Simulation summary

LaPdSn [P31m], neutral Pd vacancy (next to 3 La and 6 Sn), 27-atom cell by HSE12s => near-Fermi-level density of states (DOS, window half-width ≈ 0.4 eV) 0.375 states/eV per atom